DFT results

rev-vdW-DF2 predicts that Hf(N(CH3)2)(NH3)Cp adsorbed on Hf/N-terminated HfN(100) has a net Bader charge on the adsorbate of -0.39 e, a work function change on adsorption (one adsorbate per 1.54 nm²) of -0.31 eV and a highest harmonic wavenumber of the adsorbate of 3434 cm-1.